Computed values

PbHg3S2Se2 (No. 25), Aem2 ordering by PET-OMAD-S (machine-learned potential) -> average volume per atom 29.1 Å3/atom
C2I4O2Pt2 (C2/c), -2.25% biaxial strain in the (001) plane, other dimensions held by HSE06+D3(BJ) (remark: doubtful) -> direction-averaged hole mass mh (harmonic mean) 1.871 m_e
Cd4MgHgSe4Te2 (No. 25), under 1.5 GPa pressure by r²SCAN -> average volume per atom 29.7 Å3/atom
FeCo3Ni4 (Immm), +1.6% biaxial strain in the (100) plane by EAM (force field) -> average volume per atom 11.2 Å3/atom
WCu3 (No. 71) by GGA-PBEsol -> formation energy 0.42 eV atom⁻¹
MoCo (No. 62) by GGA-PBEsol -> formation energy 0.06 eV atom⁻¹
Fe4Ni3 (No. 139), -2.4% [001] uniaxial strain by EAM (force field) (remark: doubtful: it relaxed to a cell whose proportions differ from the given one's by over 8%) -> average volume per atom 10.8 Å3/atom
CCl3F3Si (No. 12), under 2 GPa pressure by SevenNet-l3i5+D3(BJ) (machine-learned potential) -> lowest optical phonon frequency at Γ (imaginary shown as negative) 19.36 cm^-1
AuAlSnSe4 (No. 82) by r²SCAN -> average volume per atom 26.6 Å3/atom
PtSn4S8Se2 (No. 156) by mBEEF (remark: doubtful: it includes the strain energy of another functional's geometry) -> formation energy -0.39 eV atom⁻¹
KYO2 (No. 194), under 10 GPa pressure by GGA-PBEsol -> computed Eg^dir 4.232 eV
InPbSb (No. 186), at the lattice parameters of InSnSb by GGA-PBEsol -> computed VBM–CBM gap 0.00 eV
Pb2CdS2Se (No. 5) by GGA-PBEsol (remark: doubtful) -> electron band mass 0.18 m_e
CuIn3 (No. 221) by r²SCAN -> formation energy 0.18 eV atom⁻¹
ordered Mg0.4Cd0.4Zn0.2Se (No. 1), at the lattice parameters of Mg2Cd2ZnS5 by B1WC -> computed Eg^dir 2.799 eV
NaICl2 (No. 194) by SOGGA11 -> lowest optical phonon frequency at Γ (imaginary shown as negative) 37.48 cm^-1
Ge3Si4C5 (No. 156) by GGA-PBEsol -> formation energy 0.59 eV atom⁻¹
Ir3Si4 (No. 166) by HSE -> mean density of states in a window of roughly ±0.2 eV centred on EF 0.206 states/eV per atom
SrHOBr (P63mc), on the lattice of SrHOCl by r²SCAN -> electron band mass 0.36 m_e
MgMn3SeSTe2 (Cm) by BLYP -> total magnetic moment per atom 1.88 μB/atom
Ni3O8 (No. 148) by GGA-PBEsol -> total magnetic moment per atom 0.32 μB/atom
Y2AuIr (No. 225) by GGA-PBEsol -> C44 41.30 GPa, Poisson's ratio (Voigt–Reuss–Hill average) 0.352, longitudinal sound velocity vl (polycrystalline) 3.892 km s⁻¹, aggregate shear-wave velocity VS 1.860 km s⁻¹, Debye temperature from elastic constants 226.5 K
K2TiPoO6 (Fm-3m) by PET-MAD-S 1.6 (machine-learned potential) -> lowest optical phonon frequency at Γ (imaginary shown as negative) 133.8 cm^-1
Cs2TlCl5 (No. 107), +1.5% [110] uniaxial strain by r²SCAN -> electron band mass 0.71 m_e